We ran RPBE on C2H4 adsorbed on bare Co(0001) (coverage 1.19 per nm², intact) and found that its shortest C_ads–Co_surf bond distance is 2.09 Å.
We ran rev-vdW-DF2 on SiCl2CH2CHCH2/CoSi(100) with mixed Co/Si termination and found that its smallest bond length between C of the adsorbate and Co of the surface is 2.02 Å, its smallest bond length between Si of the adsorbate and Co of the surface is 2.23 Å, its max. C-C bond length (adsorbate) is 1.52 Å, its intra-adsorbate C–Si bond length is 1.91 Å and its longest Si–Cl bond in the adsorbed species is 2.12 Å.